VP2 (vanadium diphosphide) [C2/m, no. 12] / r2SCAN / average nearest-neighbor distance at the 11-coordinate V site: 2.603 Å